Calculated properties

When Rh3Y (space group R-3m) is calculated with DFT-r2SCAN, the absorption cross section per particle volume (C_abs/V) for a small sphere immersed in water, 400 to 700 nm is 12 μm²/μm³ and the absorption cross section per particle volume (C_abs/V) for a small sphere immersed in water, 700 to 1350 nm is 3.2 μm²/μm³. We ran DFT-r2SCAN on Pd12Sn3Bi (space group P4/mmm) and found that its principal component of the electric field gradient at the bismuth site is 8.84 ×10²¹ V/m², its η_Q(Bi) is 0.00, its magnitude of C_Q(Bi) is 90.2 MHz and its position of the highest-frequency peak in the bismuth NQR spectrum is 15.0 MHz. We ran DFT-r2SCAN on CoMg2La2 (space group P4/mmm) and found that its principal component of the electric field gradient at the lanthanum site is 13.5 ×10²¹ V/m², its η_Q(La) is 0.86, its magnitude of C_Q(La) is 67.2 MHz, its position of the highest-frequency peak in the lanthanum NQR spectrum is 13.3 MHz, its principal component of the electric field gradient at the cobalt site is -12.1 ×10²¹ V/m² and its η_Q(Co) is 0.00. When Nb3Sr2KO9 (space group P-3m1) is calculated with DFT-r2SCAN, the magnitude of C_Q(Sr) is 5.12 MHz and the position of the highest-frequency peak in the strontium NQR spectrum is 0.854 MHz. We ran r2SCAN+rVV10 shifted to the HSE06 gap on CuRb2As (space group Cmcm) and found that its computed optical absorption onset relative to E_g is 0.50 eV, its threshold energy for direct absorption of 10 per micrometer is 2.56 eV, its coefficient of direct absorption for 589 nm light is 0.61 per μm and its ideal solar cell efficiency for a 0.5 μm thick absorber with direct absorption only is 17.9 %. When Rh5Mg2SiB2 (space group P4/mbm) is calculated with DFT-r2SCAN, the DOS at E_F is 0.18 per eV per atom. We ran r2SCAN+rVV10 on Tl2TeSe2 (space group C2/c) and found that its hull distance is 52 meV per atom, its cohesive energy per atom is 2.77 eV/atom, its mass per unit volume is 7.71 g cm⁻³ and its heat of formation with spin-orbit effects included is -0.201 eV/atom. We ran r2SCAN+rVV10 on Sn5Se6 (space group C2/m) and found that its average partial charge on tin by Bader partitioning is 0.99 e and its average partial charge on selenium by Bader partitioning is -0.83 e. We ran DFT-r2SCAN on Zn2Ca3P4 (space group C2/m) and found that its principal component of the electric field gradient at the zinc site is 2.47 ×10²¹ V/m², its η_Q(Zn) is 0.46, its magnitude of C_Q(Zn) is 7.28 MHz and its position of the highest-frequency peak in the zinc NQR spectrum is 2.10 MHz. We ran r2SCAN+rVV10 on Bi3GaBa3 (space group Cmce) and found that its average QTAIM atomic volume of Ba is 31.7 Å3, its average QTAIM atomic volume of Ga is 20.4 Å3 and its average QTAIM atomic volume of Bi is 55.0 Å3. We ran DFT-r2SCAN on SnRh6Ta (space group P4/mmm) and found that its λ_dip (reflectance) is 630 nm and its reflectance at the dip is 59 %. Experiment gives NbCl4 (C2/m) a density of 3.2 g/cm³ (monoclinic, 298 K). We ran r2SCAN+rVV10 on NbCl4 (space group C2/m) and found that its shear modulus G is 10.9 GPa, its Young's modulus E is 27.4 GPa, its Poisson coefficient is 0.26, its mass per unit volume is 3.21 g cm⁻³, its incompressibility K is 16.5 GPa and its Ranganathan–Ostoja-Starzewski anisotropy index is 3.1. We ran DFT-r2SCAN on AlErGe (space group Cmcm) and found that its perceptual lightness L* is 77, its redness (a*) is 3, its b* value is -1 and its CIELAB chroma C* is 4. When SnMgY (space group Pnma) is calculated with DFT-r2SCAN, the average partial charge on yttrium by Bader partitioning is 1.47 e, the average partial charge on magnesium by Bader partitioning is 1.41 e and the average partial charge on tin by Bader partitioning is -2.88 e. We ran DFT-r2SCAN on CdO (space group P3m1) and found that its Cd 4d PDOS per atom integrated over occupied states is 9.9, its band center ε_4d − E_VBM of occupied Cd states is -6.51 eV, its O 2p PDOS per atom integrated over occupied states is 5.3 and its band center ε_2p − E_VBM of occupied O states is -1.97 eV. When CuPd9Mn2 (space group P4/mmm) is calculated with DFT-r2SCAN, the highest spin moment in any atom-centred sphere is 4.18 μ_B.